Relaxed structures from a DFT study of interstitial B in a stack of amorphous HfO2 and amorphous SiO2 between TiN(001) electrodes with 1.7 more O per nm²

They can include metastable forms and reference structures, such as a clean host or a free molecule. Learned potentials proposed many of the starting structures, and made any amorphous part.

A periodic cell (BHf35N65O122Si24Ti65), relaxed in r2SCAN:
312
Lattice="10.79 0 0 0 10.79 0 -0.2897 2.055 31.5144" pbc="T T T"
N 6.37 0.259 0.045
N 3.916 1.913 0.049
N 5.516 4.386 0.018
N 0.548 7.693 0.004
N 8.838 9.378 0.05
N 2.222 10.19 0.024
N 8.038 2.707 0.098
Ti 3.468 3.982 0.141
N 9.681 5.247 0.074
Ti 0.986 5.659 0.133
Ti 5.097 6.46 0.142
N 7.17 6.854 0.064
Ti 2.625 8.108 0.136
N 4.671 8.518 0.054
Ti 4.292 10.599 0.084
Ti 5.943 2.298 0.165
Ti 6.393 0.229 2.143
N 8.456 0.654 2.107
Ti 10.528 1.059 2.08
N 1.792 1.48 2.077
Ti 3.844 1.873 2.131
N 5.96 2.303 2.127
Ti 8.091 2.709 2.115
N 10.107 3.141 2.083
Ti 1.348 3.505 2.131
N 3.456 3.969 2.112
N 7.611 4.791 2.102
Ti 9.643 5.213 2.114
N 0.957 5.634 2.097
Ti 3.039 6.05 2.118
N 5.124 6.465 2.114
Ti 7.222 6.893 2.114
N 9.262 7.298 2.09
Ti 0.496 7.743 2.135
N 2.614 8.133 2.109
Ti 4.723 8.561 2.148
N 6.79 8.955 2.101
Ti 8.857 9.382 2.108
N 0.131 9.793 2.075
Ti 2.188 10.236 2.101
N 4.291 10.615 2.118
Ti 5.58 4.386 2.163
N 10.515 1.071 4.245
Ti 5.955 2.298 4.219
N 1.376 3.55 4.224
Ti 3.445 3.968 4.211
N 5.534 4.383 4.235
N 9.681 5.208 4.212
Ti 0.977 5.636 4.197
N 3.042 6.046 4.244
Ti 5.11 6.459 4.197
N 7.195 6.868 4.243
N 0.553 7.715 4.213
Ti 2.625 8.127 4.22
N 4.703 8.538 4.228
N 8.858 9.366 4.247
Ti 4.277 10.623 4.221
N 6.37 11.023 4.246
Ti 8.446 0.657 4.309
Ti 1.794 1.48 4.284
N 3.864 1.899 4.256
N 8.026 2.72 4.254
Ti 10.091 3.132 4.278
Ti 7.615 4.79 4.263
Ti 9.268 7.284 4.272
Ti 6.783 8.958 4.269
Ti 0.146 9.795 4.264
N 2.207 10.207 4.258
N 5.941 2.305 6.342
Ti 1.366 3.557 6.324
N 3.444 3.976 6.317
Ti 5.52 4.383 6.304
Ti 9.686 5.207 6.304
N 0.969 5.634 6.327
N 5.121 6.462 6.313
N 9.275 7.276 6.325
Ti 0.571 7.719 6.299
N 2.639 8.129 6.324
Ti 4.717 8.534 6.304
Ti 8.874 9.359 6.334
Ti 6.373 11.025 6.346
N 8.44 0.638 6.4
Ti 10.512 1.047 6.387
N 1.786 1.487 6.377
Ti 3.865 1.919 6.414
Ti 8.001 2.707 6.41
N 10.085 3.128 6.385
N 7.605 4.782 6.353
Ti 3.063 6.04 6.387
Ti 7.172 6.858 6.395
N 6.786 8.95 6.362
N 0.133 9.776 6.381
Ti 2.187 10.205 6.429
N 4.284 10.616 6.36
Ti 9.391 7.132 8.301
Ti 1.728 1.553 8.434
Ti 5.92 2.302 8.43
Ti 10.095 3.205 8.43
N 1.347 3.593 8.449
Ti 3.431 3.997 8.369
N 5.506 4.395 8.381
Ti 7.579 4.735 8.412
N 9.693 5.186 8.435
Ti 0.94 5.653 8.403
Ti 5.13 6.452 8.384
N 0.578 7.702 8.402
Ti 2.679 8.137 8.398
N 4.727 8.546 8.412
Ti 6.662 9.006 8.359
Ti 4.323 10.575 8.371
Ti 8.393 0.683 8.46
N 3.836 1.903 8.54
N 3.047 6.056 8.512
Ti 0.234 9.726 8.454
N 6.343 11.018 8.476
N 10.51 1.063 8.596
N 8.004 2.709 8.639
N 7.218 6.867 8.557
N 8.894 9.286 8.689
N 2.255 10.217 8.74
B 8.622 8.692 9.949
O 5.823 2.478 10.508
O 7.621 4.758 10.543
O 9.253 7.5 10.453
O 2.884 8.07 10.466
O 0.191 9.865 10.517
O 8.501 11.475 10.544
O 1.654 1.91 10.612
O 3.091 4.017 10.59
O 0.962 5.821 10.595
Hf 3.191 6.104 10.648
O 5.152 6.438 10.584
Hf 3.839 2.103 10.672
O 10.073 3.041 10.722
Hf 7.077 6.631 10.7
O 7.436 8.925 10.655
Hf 7.763 2.724 10.945
Hf 2.179 9.811 11.003
Hf 10.603 0.993 11.066
O 3.982 10.848 11.256
Hf 0.995 3.94 11.399
Hf 10.499 7.115 12.102
Hf 7.991 10.283 12.234
O 1.377 8.159 12.427
O 6.82 1.221 12.541
O 1.322 11.103 12.506
O 2.661 5.527 12.646
O 10.47 5.089 12.652
O 9.432 1.096 12.751
O 3.831 2.161 12.757
O 7.192 6.674 12.828
O 9.408 8.831 12.815
O 8.008 3.501 12.876
O 6.155 9.552 12.909
O 5.143 4.467 13.172
Hf 4.921 11.228 13.197
O 1.376 3.189 13.469
Hf 6.887 4.867 13.843
O 4.207 7.753 13.828
Hf 2.367 7.176 13.864
Hf 3.414 3.936 13.957
Hf 8.066 1.833 14.161
O 10.521 6.998 14.216
Hf 6.163 7.946 14.163
Hf 1.841 1.095 14.284
O 3.367 10.414 14.29
O 8.239 10.46 14.427
Hf -0.11 4.735 14.638
Hf 9.878 9.008 14.829
O 0.232 10.771 15.013
O 5.963 11.669 14.959
O 3.522 2.128 15.107
O 9.693 2.952 15.088
O 1.824 5.51 15.054
O 6.796 3.273 15.221
O 6.087 6.212 15.226
O 1.736 8.419 15.39
O 8.567 5.209 15.521
O 8.026 8.154 15.475
O 4.234 4.3 15.813
O 5.541 9.118 15.771
Hf 3.546 9.261 16.1
O 1.283 2.067 16.233
O 8.204 1.483 16.291
Hf 5.112 2.328 16.276
Hf 7.136 10.35 16.276
O 3.495 7.088 16.496
Hf 10.273 1.16 16.571
O 10.338 7.906 16.719
Hf 8.211 3.527 16.848
O -0.012 5.329 16.755
Hf 1.423 6.839 16.821
Hf 5.02 5.78 16.865
Hf 8.628 6.746 16.911
O 9.228 10.114 16.904
O 3.146 10.917 16.98
O 6.222 3.976 17.541
O 6.077 11.618 17.537
O 6.736 6.827 17.704
O 9.898 2.814 17.767
Hf 2.248 1.627 17.991
O 4.106 2.602 18.12
O 0.52 11.11 18.13
O 1.491 8.504 18.192
O 7.021 9.398 18.166
O 8.691 5.018 18.289
Hf 10.324 9.252 18.412
O 4.158 9.033 18.528
Hf 0.09 4.342 18.616
O 1.623 5.839 18.64
O 4.481 6.278 18.761
O 9.146 7.511 19.003
O 7.53 2.204 19.138
O 1.52 3.16 19.092
Hf 5.76 7.992 19.073
Hf 5.802 3.147 19.332
Hf 7.041 11.06 19.335
Hf 2.543 9.233 19.718
O 9.017 10.393 19.909
O 2.744 11.372 19.876
Hf 2.96 5.793 20.125
Hf 8.432 5.979 20.148
O 5.346 12.07 20.152
O 0.467 9.361 20.386
O 7.047 4.372 20.57
O 4.59 4.547 20.64
O 10.174 4.829 20.565
O 6.32 6.73 20.64
O 6.318 9.44 20.609
O 3.085 7.645 20.709
Si 3.936 11.752 20.902
Si 10.019 10.088 21.18
Si 5.898 5.289 21.302
O 1.736 5.19 21.583
O 4.152 10.3 21.629
O 3.754 2.189 21.934
O 10.552 11.388 21.94
Si 0.313 4.582 21.973
Si 5.698 9.859 22.041
O 8.416 6.264 22.065
O 0.427 3.012 22.303
O 9.299 9.106 22.254
O 6.54 11.17 22.51
O 5.765 5.228 22.89
Si 0.46 1.58 23.011
O 5.65 8.766 23.212
O 10.375 5.214 23.273
O 1.99 11.901 23.312
Si 3.373 1.913 23.519
O 6.584 2.825 23.52
Si 8.936 5.922 23.545
O 0.655 8.511 23.583
Si 9.828 8.691 23.748
Si 6.239 12.069 23.853
O 3.201 9.227 24.011
Si 6.419 4.34 24.101
O 4.634 11.879 24.125
O 9.142 7.339 24.287
O 7.882 4.989 24.363
O 10.524 12.254 24.445
O 3.185 3.204 24.46
Si 4.625 8.586 24.457
Si 1.769 8.915 24.696
O 4.336 7.025 24.767
O 9.553 9.861 24.814
O 7.1 11.485 25.043
O 5.405 4.282 25.364
O 1.255 10.24 25.445
Si -0.206 10.952 25.442
O 1.963 7.68 25.728
Si 3.853 3.935 25.77
O 5.15 9.209 25.853
O 2.969 5.255 26.046
Si 3.296 6.808 26.021
Si 7.171 11.578 26.672
O 10.255 11.364 26.93
O 7.885 2.205 26.954
O 7.875 10.198 27.141
O 3.757 3.143 27.157
O 5.636 11.734 27.181
O 4.005 7.385 27.365
Si 4.923 8.735 27.42
O 8.202 4.8 27.589
O 8.667 7.486 27.608
O 1.702 12.443 27.632
O 10.184 3.016 27.833
Si 8.582 3.261 27.982
Si 0.122 12.37 28.031
O 6.318 8.467 28.141
Si 7.909 8.873 28.108
O 4.162 9.901 28.266
Si 2.827 2.554 28.37
Si 8.525 6.112 28.53
Si 5 11.28 28.602
O 3.93 12.395 29.197
O 2.081 3.516 29.402
O 9.786 5.624 29.443
O 8.081 2.891 29.467
O 8.666 9.278 29.468
O -0.098 11.787 29.492
O 7.324 6.489 29.553
O 6.233 11.045 29.573
Ti 8.13 2.744 31.289
Ti 1.593 3.555 31.278
Ti 9.871 5.237 31.271
Ti 8.939 9.325 31.285
Ti -0.137 11.825 31.343
Ti 7.272 6.817 31.369
Ti 6.485 11.034 31.434
N 10.254 3.159 31.506
N 1.117 5.614 31.5
N 2.749 8.102 31.481

A periodic cell (BHf35N65O122Si24Ti65), relaxed in r2SCAN:
312
Lattice="10.79 0 0 0 10.79 0 -0.2897 2.055 31.5144" pbc="T T T"
N 6.375 0.28 0.049
N 0.558 7.709 0.006
N 8.852 9.397 0.037
N 2.235 10.211 0.035
N 3.926 1.934 0.056
N 8.046 2.73 0.109
N 5.532 4.404 0.052
N 9.686 5.262 0.083
Ti 0.994 5.675 0.14
N 7.174 6.863 0.073
Ti 2.634 8.126 0.146
N 4.677 8.534 0.059
Ti 4.304 10.614 0.085
Ti 5.953 2.314 0.177
Ti 3.473 4.003 0.154
Ti 5.108 6.483 0.151
Ti 6.403 0.249 2.145
N 8.464 0.676 2.103
Ti 10.539 1.083 2.083
N 1.805 1.501 2.084
Ti 3.857 1.895 2.14
N 5.967 2.325 2.144
Ti 8.091 2.737 2.126
N 10.121 3.161 2.09
Ti 1.363 3.527 2.129
N 3.468 3.989 2.132
N 7.622 4.81 2.121
Ti 9.656 5.233 2.121
N 0.967 5.65 2.111
Ti 3.046 6.066 2.129
N 5.133 6.485 2.131
Ti 7.236 6.902 2.125
N 9.274 7.317 2.093
Ti 0.513 7.757 2.136
N 2.626 8.15 2.119
N 6.8 8.972 2.098
Ti 8.868 9.397 2.113
N 0.144 9.812 2.072
Ti 2.199 10.255 2.112
N 4.303 10.633 2.123
Ti 5.584 4.41 2.179
Ti 4.732 8.578 2.151
N 10.529 1.088 4.237
Ti 5.964 2.314 4.245
N 1.383 3.569 4.233
Ti 3.453 3.99 4.246
N 9.694 5.234 4.224
Ti 0.982 5.653 4.212
Ti 5.122 6.488 4.242
N 7.212 6.894 4.249
N 0.562 7.737 4.225
Ti 2.635 8.143 4.223
N 4.72 8.564 4.237
Ti 6.801 8.983 4.236
N 8.873 9.389 4.217
Ti 0.153 9.816 4.249
Ti 4.296 10.637 4.242
N 6.386 11.04 4.243
Ti 8.456 0.676 4.297
Ti 1.812 1.504 4.287
N 3.876 1.916 4.269
N 8.041 2.74 4.261
Ti 10.108 3.153 4.281
N 5.551 4.406 4.279
Ti 7.633 4.811 4.304
N 3.05 6.068 4.255
Ti 9.28 7.309 4.269
N 2.217 10.226 4.263
Ti 1.386 3.572 6.347
N 3.455 4 6.34
Ti 5.53 4.405 6.336
Ti 9.694 5.239 6.316
N 0.974 5.658 6.34
N 5.134 6.485 6.314
Ti 0.576 7.756 6.321
N 2.646 8.149 6.337
Ti 4.719 8.547 6.318
Ti 8.903 9.381 6.321
Ti 6.386 11.04 6.342
N 8.453 0.664 6.37
Ti 10.53 1.062 6.369
N 1.801 1.502 6.379
Ti 3.873 1.937 6.431
N 5.952 2.328 6.367
Ti 8.018 2.736 6.402
N 10.104 3.151 6.388
N 7.625 4.812 6.365
Ti 3.066 6.071 6.4
Ti 7.198 6.893 6.39
N 9.289 7.306 6.365
N 6.806 8.975 6.366
N 0.155 9.803 6.372
Ti 2.207 10.218 6.414
N 4.301 10.633 6.364
Ti 5.123 6.631 8.318
Ti 8.443 0.612 8.419
Ti 1.744 1.531 8.435
Ti 5.952 2.201 8.431
Ti 10.132 3.178 8.438
Ti 3.319 3.986 8.387
Ti 7.781 4.784 8.353
N 9.7 5.227 8.446
Ti 0.888 5.678 8.409
Ti 9.343 7.322 8.413
Ti 2.649 8.157 8.409
N 4.758 8.58 8.424
Ti 6.826 9.058 8.438
N 8.893 9.366 8.418
Ti 4.354 10.551 8.373
N 3.85 1.909 8.547
N 1.337 3.602 8.479
N 3.059 6.075 8.519
N 0.579 7.733 8.452
Ti 0.127 9.739 8.462
N 6.371 11.031 8.484
N 10.521 1.069 8.597
N 8.01 2.726 8.648
N 5.514 4.422 8.632
N 7.218 6.889 8.566
N 2.261 10.214 8.756
B 5.892 4.876 9.924
O 5.813 2.411 10.509
O 7.17 4.704 10.484
O 5.24 6.014 10.502
O 3.053 8.067 10.506
O 0.18 9.835 10.511
O 8.498 11.423 10.495
O 1.641 1.905 10.624
O 3.104 3.99 10.601
O 1.013 5.789 10.595
Hf 3.114 6.092 10.645
O 9.201 7.02 10.591
Hf 3.819 2.054 10.677
O 10.047 3.026 10.714
Hf 7.237 7.018 10.72
O 7.122 8.971 10.651
Hf 7.77 2.576 10.951
Hf 2.172 9.76 11.023
Hf 10.606 0.954 11.057
O 3.96 10.818 11.268
Hf 0.992 3.889 11.405
Hf 10.48 7.06 12.091
Hf 7.942 10.168 12.114
O 1.396 8.132 12.386
O 6.827 1.151 12.486
O 1.317 11.068 12.498
O 9.409 1.093 12.694
O 10.486 5.037 12.652
O 2.66 5.504 12.652
O 3.849 2.136 12.757
O 7.978 3.476 12.804
O 7.12 6.683 12.809
O 9.377 8.792 12.777
O 6.135 9.525 12.979
O 5.121 4.441 13.133
Hf 4.909 11.185 13.205
O 1.397 3.136 13.442
Hf 6.863 4.845 13.783
Hf 3.405 3.9 13.942
Hf 2.345 7.159 13.858
O 4.186 7.726 13.857
Hf 8.058 1.781 14.116
O 10.488 6.975 14.212
Hf 6.142 7.919 14.207
Hf 1.832 1.066 14.286
O 3.354 10.383 14.29
O 8.241 10.433 14.411
Hf 10.65 4.739 14.641
Hf 9.838 8.995 14.797
O 5.968 11.655 14.94
O 9.677 2.939 15.048
O 0.21 10.746 15.001
O 3.515 2.093 15.107
O 1.793 5.493 15.056
O 6.791 3.258 15.167
O 6.083 6.156 15.216
O 1.728 8.392 15.387
O 8.569 5.202 15.486
O 8.006 8.134 15.477
O 4.222 4.273 15.794
O 5.525 9.104 15.8
Hf 3.531 9.225 16.109
O 1.269 2.041 16.22
O 8.192 1.474 16.255
Hf 5.117 2.312 16.261
Hf 7.132 10.339 16.271
O 3.483 7.055 16.506
Hf 10.257 1.139 16.56
O 10.324 7.912 16.705
Hf 8.212 3.525 16.782
O -0.051 5.339 16.763
Hf 1.406 6.825 16.819
Hf 5.01 5.744 16.858
Hf 8.633 6.728 16.91
O 9.198 10.111 16.918
O 3.116 10.879 16.981
O 6.226 3.927 17.514
O 6.081 11.613 17.532
O 9.879 2.805 17.733
O 6.724 6.801 17.689
Hf 2.243 1.606 17.979
O 4.097 2.578 18.104
O 0.501 11.092 18.122
O 1.479 8.482 18.189
O 7.003 9.374 18.163
O 8.664 4.992 18.271
Hf 10.313 9.24 18.407
O 4.144 9.003 18.524
Hf 0.069 4.32 18.609
O 1.614 5.805 18.629
O 4.477 6.239 18.756
O 9.137 7.481 18.987
O 1.494 3.13 19.079
Hf 5.749 7.962 19.062
O 7.53 2.155 19.183
Hf 5.81 3.106 19.319
Hf 7.03 11.022 19.344
Hf 2.532 9.206 19.718
O 9.006 10.357 19.918
O 2.727 11.348 19.872
Hf 2.952 5.758 20.114
Hf 8.415 5.952 20.135
O 5.324 12.04 20.146
O 0.457 9.328 20.382
O 7.038 4.344 20.562
O 4.581 4.51 20.63
O 10.156 4.803 20.555
O 6.309 6.699 20.627
O 6.299 9.409 20.613
O 3.076 7.611 20.699
Si 3.917 11.729 20.901
Si 10.015 10.058 21.185
Si 5.885 5.258 21.29
O 1.723 5.154 21.569
O 4.133 10.276 21.63
O 3.737 2.164 21.935
O 10.57 11.354 21.934
Si 0.298 4.558 21.963
Si 5.679 9.836 22.044
O 8.41 6.25 22.052
O 0.39 2.989 22.301
O 9.297 9.088 22.269
O 6.524 11.148 22.513
O 5.753 5.21 22.879
Si 0.445 1.559 23.014
O 5.637 8.749 23.22
O 10.37 5.205 23.26
O 1.975 11.901 23.335
Si 3.364 1.904 23.524
O 6.565 2.808 23.51
Si 8.927 5.906 23.532
O 0.648 8.486 23.604
Si 9.821 8.669 23.763
Si 6.227 12.053 23.853
O 3.191 9.214 24.023
Si 6.41 4.324 24.091
O 4.622 11.863 24.129
O 7.876 4.966 24.346
O 9.127 7.316 24.287
O 10.496 12.225 24.44
O 3.19 3.202 24.46
Si 4.616 8.576 24.469
Si 1.761 8.901 24.713
O 4.334 7.016 24.784
O 9.544 9.833 24.837
O 7.093 11.486 25.048
O 5.407 4.277 25.362
O 1.245 10.228 25.455
Si -0.218 10.936 25.451
Si 3.857 3.929 25.773
O 1.963 7.673 25.752
O 5.143 9.205 25.863
Si 3.297 6.8 26.041
O 2.972 5.247 26.062
Si 7.166 11.584 26.678
O 10.255 11.365 26.937
O 7.878 2.212 26.962
O 7.875 10.207 27.149
O 3.766 3.135 27.159
O 5.631 11.732 27.187
O 4.009 7.381 27.383
Si 4.923 8.735 27.432
O 8.208 4.811 27.592
O 8.672 7.497 27.616
O 1.704 12.453 27.631
O 10.183 3.021 27.828
Si 8.582 3.269 27.984
Si 0.125 12.377 28.03
O 6.321 8.473 28.149
Si 7.912 8.883 28.117
O 4.164 9.9 28.281
Si 2.831 2.558 28.374
Si 8.532 6.122 28.534
Si 5.003 11.281 28.614
O 3.93 12.397 29.205
O 2.091 3.525 29.406
O 9.792 5.638 29.45
O 8.087 2.909 29.473
O 8.669 9.287 29.477
O -0.085 11.803 29.496
O 7.329 6.499 29.558
O 6.238 11.056 29.582
Ti 8.142 2.757 31.296
Ti 1.608 3.57 31.284
Ti 9.879 5.254 31.28
Ti 8.95 9.348 31.295
Ti -0.139 11.842 31.346
Ti 7.285 6.836 31.367
Ti 6.497 11.052 31.45
N 10.262 3.176 31.509
N 1.128 5.633 31.507
N 2.765 8.118 31.493

A periodic cell (BHf35N65O122Si24Ti65), relaxed in r2SCAN:
312
Lattice="10.79 0 0 0 10.79 0 -0.2897 2.055 31.5144" pbc="T T T"
N 6.407 0.224 0.038
N 3.961 1.873 0.046
N 5.562 4.346 0.033
N 8.885 9.336 0.026
N 2.268 10.151 0.03
N 8.081 2.675 0.096
Ti 3.511 3.945 0.14
N 9.72 5.206 0.068
Ti 1.026 5.619 0.129
Ti 5.143 6.421 0.141
N 7.207 6.809 0.063
Ti 2.674 8.065 0.136
N 4.71 8.478 0.052
Ti 4.336 10.562 0.072
Ti 5.988 2.255 0.161
Ti 6.443 0.19 2.129
N 8.499 0.614 2.086
Ti 10.57 1.023 2.064
N 1.839 1.442 2.062
Ti 3.894 1.835 2.127
N 6.005 2.266 2.129
Ti 8.129 2.679 2.114
N 10.153 3.103 2.082
Ti 1.395 3.47 2.116
N 3.502 3.929 2.115
N 7.657 4.753 2.106
Ti 9.691 5.179 2.112
N 1.002 5.591 2.101
Ti 3.079 6.005 2.117
N 5.168 6.424 2.12
Ti 7.272 6.844 2.12
N 9.307 7.257 2.082
Ti 0.545 7.692 2.127
N 2.66 8.087 2.106
Ti 4.767 8.513 2.147
N 6.834 8.912 2.087
Ti 8.901 9.334 2.102
N 0.176 9.751 2.061
Ti 2.23 10.192 2.105
N 4.338 10.57 2.111
Ti 5.621 4.35 2.167
N 10.564 1.026 4.211
N 3.914 1.852 4.245
Ti 6.001 2.25 4.234
N 8.081 2.681 4.243
N 1.423 3.509 4.215
Ti 3.494 3.936 4.21
N 9.729 5.175 4.222
Ti 1.019 5.594 4.199
N 3.09 6.006 4.248
Ti 5.161 6.424 4.232
N 7.248 6.832 4.244
N 0.597 7.672 4.217
Ti 2.672 8.073 4.208
N 4.757 8.496 4.235
Ti 6.838 8.919 4.223
N 8.904 9.325 4.208
Ti 0.183 9.746 4.237
N 2.255 10.158 4.239
Ti 4.34 10.567 4.23
N 6.422 10.976 4.233
Ti 8.489 0.616 4.275
Ti 1.847 1.437 4.265
Ti 10.148 3.096 4.275
N 5.588 4.343 4.263
Ti 7.672 4.75 4.276
Ti 9.312 7.247 4.259
Ti 10.566 0.994 6.34
N 1.838 1.427 6.333
N 6 2.25 6.328
Ti 1.41 3.501 6.319
N 3.499 3.93 6.304
Ti 5.591 4.35 6.327
Ti 9.729 5.192 6.315
N 1.012 5.594 6.346
N 5.174 6.418 6.343
Ti 0.605 7.685 6.308
N 2.681 8.081 6.34
Ti 4.762 8.48 6.311
Ti 8.928 9.309 6.311
Ti 6.425 10.959 6.339
N 8.491 0.601 6.355
Ti 3.91 1.86 6.386
Ti 8.066 2.689 6.379
N 10.139 3.094 6.369
N 7.665 4.754 6.383
Ti 3.105 6.012 6.405
Ti 7.232 6.826 6.388
N 9.323 7.245 6.371
N 6.84 8.902 6.375
N 0.187 9.734 6.356
Ti 2.248 10.136 6.365
N 4.338 10.557 6.355
Ti 6.008 2.119 8.339
Ti 3.377 3.941 8.321
Ti 8.481 0.566 8.415
Ti 1.788 1.436 8.376
Ti 10.19 3.118 8.407
N 9.751 5.171 8.438
Ti 0.945 5.618 8.435
Ti 5.167 6.557 8.409
N 0.608 7.673 8.417
Ti 2.686 8.054 8.45
N 4.789 8.509 8.417
N 8.928 9.316 8.398
Ti 0.163 9.688 8.443
Ti 4.386 10.495 8.373
N 10.549 1.01 8.524
N 3.892 1.824 8.515
N 1.406 3.526 8.474
N 5.608 4.322 8.459
Ti 7.804 4.732 8.457
N 3.093 5.987 8.545
N 7.255 6.824 8.54
Ti 9.37 7.263 8.465
Ti 6.864 8.992 8.517
N 6.41 10.963 8.499
N 8.051 2.671 8.604
N 2.293 10.12 8.643
B 5.132 3.883 9.722
O 1.749 1.427 10.418
O 5.781 2.84 10.444
O 7.675 4.739 10.495
O 5.202 6.391 10.536
O 9.241 7.146 10.541
O 2.897 8 10.46
O 0.211 9.797 10.492
O 8.531 11.423 10.461
O 7.132 8.881 10.6
Hf 3.62 2.183 10.706
O 10.091 2.968 10.679
O 0.977 5.895 10.672
Hf 3.25 5.956 10.723
Hf 7.201 6.783 10.727
Hf 7.87 2.725 10.969
Hf 2.215 9.823 10.993
Hf 10.599 0.905 11.092
O 4.011 10.878 11.212
O 2.63 3.897 11.253
Hf 0.669 4.142 11.597
Hf 10.483 7.335 12.047
Hf 7.832 10.179 12.003
O 6.764 1.234 12.37
O 1.425 8.387 12.421
O 1.256 11.191 12.547
O 9.352 1.221 12.668
O 3.825 2.163 12.746
O 9.339 8.97 12.729
O 7.978 3.538 12.842
O 10.287 5.306 12.758
O 2.797 5.811 12.783
O 7.118 6.748 12.836
O 6.076 9.566 12.927
O 5.135 4.481 13.033
Hf 4.882 11.227 13.168
O 1.22 3.401 13.571
Hf 3.378 3.998 13.806
Hf 6.834 4.922 13.79
Hf 2.268 7.38 13.923
Hf 7.992 1.832 14.1
O 4.119 7.975 14.071
O 10.564 7.266 14.182
Hf 6.115 8.008 14.228
O 3.311 10.502 14.289
Hf 1.799 1.123 14.358
O 8.158 10.51 14.403
Hf 10.627 4.823 14.715
Hf 9.773 9.108 14.805
O 5.914 0.971 14.899
O 0.143 10.842 15.031
O 3.424 2.24 15.076
O 9.623 3.03 15.094
O 1.695 5.705 15.107
O 6.744 3.338 15.161
O 6.017 6.234 15.191
O 8.524 5.306 15.495
O 7.976 8.196 15.472
O 1.721 8.56 15.527
O 4.188 4.386 15.689
O 5.545 9.21 15.821
Hf 3.553 9.302 16.136
O 8.142 1.561 16.245
Hf 5.033 2.411 16.224
O 1.213 2.119 16.259
Hf 7.097 10.451 16.292
Hf 10.197 1.23 16.593
O 3.449 7.145 16.588
O 10.271 8.009 16.735
Hf 8.165 3.612 16.769
O -0.12 5.43 16.8
Hf 4.951 5.808 16.841
Hf 8.589 6.817 16.938
Hf 1.365 6.93 16.861
O 3.123 11.016 16.934
O 9.136 10.206 16.956
O 6.166 4.004 17.492
O 6.027 11.716 17.527
O 6.657 6.888 17.665
O 9.812 2.882 17.766
Hf 2.201 1.667 17.998
O 4.037 2.683 18.083
O 0.458 11.159 18.141
O 6.94 9.452 18.171
O 8.596 5.071 18.285
O 1.409 8.543 18.279
Hf 10.263 9.325 18.441
O 4.079 9.084 18.535
Hf 0.022 4.388 18.633
O 1.568 5.865 18.651
O 4.443 6.274 18.771
O 9.076 7.555 19.017
O 1.448 3.197 19.098
Hf 5.683 8.014 19.061
O 7.482 2.213 19.189
Hf 5.763 3.166 19.292
Hf 6.972 11.085 19.353
Hf 2.484 9.257 19.776
O 8.948 10.424 19.949
O 2.677 11.41 19.885
O 5.266 1.313 20.14
Hf 2.916 5.801 20.12
Hf 8.365 6.013 20.15
O 0.409 9.419 20.431
O 6.994 4.394 20.553
O 4.536 4.542 20.637
O 10.111 4.858 20.576
O 6.261 6.746 20.631
O 6.243 9.451 20.609
O 3.064 7.652 20.72
Si 3.872 11.784 20.908
Si 9.95 10.124 21.218
Si 5.84 5.298 21.287
O 1.683 5.208 21.585
O 4.081 10.322 21.631
O 3.705 2.206 21.958
Si 0.259 4.611 21.98
Si 5.627 9.868 22.038
O 10.469 11.421 21.992
O 8.353 6.292 22.073
O 0.36 3.044 22.334
O 9.243 9.124 22.284
O 6.473 11.179 22.505
O 5.718 5.23 22.879
Si 0.403 1.613 23.043
O 5.596 8.771 23.208
O 10.328 5.257 23.276
O 1.934 11.923 23.327
Si 3.324 1.921 23.537
O 6.539 2.826 23.528
Si 8.88 5.946 23.546
O 0.605 8.496 23.605
Si 9.78 8.698 23.768
Si 6.19 12.071 23.855
O 3.159 9.213 24.014
Si 6.375 4.348 24.09
O 4.586 11.883 24.143
O 9.076 7.356 24.307
O 7.835 4.997 24.36
O 3.143 3.208 24.486
Si 4.584 8.577 24.458
O 10.494 12.278 24.493
Si 1.729 8.903 24.704
O 4.299 7.017 24.777
O 9.525 9.874 24.835
O 7.065 11.477 25.033
O 5.372 4.297 25.362
O 1.234 10.239 25.445
Si -0.224 10.955 25.457
O 1.933 7.678 25.75
Si 3.83 3.938 25.783
O 5.121 9.198 25.854
Si 3.265 6.803 26.036
O 2.939 5.25 26.08
Si 7.169 11.557 26.66
O 7.903 2.174 26.949
O 10.26 11.334 26.96
O 7.869 10.173 27.129
O 3.771 3.138 27.17
O 5.642 11.72 27.19
O 3.987 7.377 27.377
Si 4.918 8.717 27.419
O 8.22 4.769 27.585
O 8.674 7.459 27.597
O 1.727 12.422 27.631
O 10.206 2.992 27.835
Si 8.601 3.229 27.974
Si 0.148 12.348 28.033
O 6.32 8.434 28.126
Si 7.911 8.847 28.093
O 4.175 9.883 28.284
Si 2.849 2.532 28.374
Si 8.545 6.085 28.517
Si 5.022 11.257 28.613
O 3.954 12.376 29.209
O 2.099 3.486 29.411
O 9.812 5.602 29.428
O 8.11 2.859 29.464
O 8.676 9.244 29.456
O -0.052 11.764 29.497
O 7.349 6.458 29.55
O 6.26 11.013 29.574
Ti 8.176 2.702 31.285
Ti 1.627 3.517 31.283
Ti 9.908 5.208 31.25
Ti 8.974 9.291 31.267
Ti -0.103 11.776 31.336
Ti 7.316 6.781 31.363
Ti 6.526 10.993 31.438
N 10.294 3.124 31.499
N 1.156 5.577 31.496
N 2.797 8.061 31.481
N 0.299 9.708 31.51
